DFT results

compound, space group, case, theory, shortest F-Si distance [Å], shortest F-Mo distance [Å]
MoSi2, I4/mmm, "interstitial F, another low site, F next to 1 Si and 2 Mo, 1.07 Å from the nearest ideal Si site", r²SCAN, 1.71, 2.11